* Ti2NiB2 (space group P4/mbm), Al substituting for Ni, 1 in 8: PBEsol substitution energy 0.26 eV